Computed values

Formula & Symmetry & System & Functional & Remark & Formation energy E_f [eV] \\
\hline
Sr₂Pt₃AuGe₄ & P-4m2, No. 115 & neutral Pt-site vacancy (4-fold site), 30-atom supercell, elemental reference states & r²SCAN & - & 1.11 \\
CaLaPdCu & F-43m, No. 216 & neutral Ca-site vacancy, 32-atom supercell, elemental reference states & PET-OMAD-S (machine-learned potential) & - & 1.92 \\
orthorhombic BaCu₂S₂ & - & neutral Ba-site vacancy, 40-atom supercell, elemental reference states & PET-OMAD-S (machine-learned potential) & - & 4.04 \\
VWCr₂ & P4/mmm, No. 123 & neutral vanadium-on-W antisite, 32-atom supercell, elemental reference states & r²SCAN-L & doubtful: it includes the strain energy of another functional's geometry & -0.20 \\
RuCoCu₂Al₆ & P3m1, No. 156 & neutral Al-on-Ru antisite, 40-atom supercell, elemental reference states & PBEsol & - & 1.54 \\
InGa₂AsSb₂ & P3m1, No. 156 & neutral As-on-Sb antisite (next to 4 Ga), 24-atom supercell, elemental reference states & r²SCAN & - & -0.23 \\
Co₃Ni₃In₂ & Amm2, No. 38 & neutral In-on-Ni antisite (site 1 of 2), 32-atom supercell, elemental reference states & PBEsol & - & 0.81 \\
Ta₅W₅Mo₂ & C2/m, No. 12 & neutral Ta-site vacancy (next to 2 Mo, 6 Ta and 6 W), 36-atom supercell, elemental reference states & HSE06 & doubtful: it includes the strain energy of another functional's geometry & 4.85 \\
ZrSi₂C₃ & Pmm2, No. 25 & neutral C-site vacancy (site 4 of 4), 48-atom supercell, elemental reference states & rMS-RPBEl & doubtful: it includes the strain energy of another functional's geometry & 3.45 \\
Rh₂Pt & Pnma, No. 62 & neutral Pt-site vacancy, 24-atom cell, Rh-rich growth conditions & HSE06 & doubtful: it includes the strain energy of another functional's geometry & 1.96 \\
SrZn₃Ga & I4mm, No. 107 & neutral Sr-site vacancy, 25-atom supercell, elemental reference states & vdW-DF2 & doubtful: it includes the strain energy of another functional's geometry & 2.58 \\
MgPt₆Bi & P4/mmm, No. 123 & neutral Mg interstitial, 32-atom supercell, elemental reference states & HSE06 & doubtful: it includes the strain energy of another functional's geometry & 2.28 \\